Calculated properties

Formula & Symmetry & Method & net magnetic moment μ [μ_B/atom] & experiment \\
\hline
Co & Fm-3m & GGA-PBE & 1.63 & saturation moment per atom 1.7 μB (close-packed cubic) \\